Computed values

With HISS, we obtain for a (100) film of KAuBr3 (about 11 Å thick (on the ordered crystal's own axes)) a calculated smallest direct gap of 1.081 eV.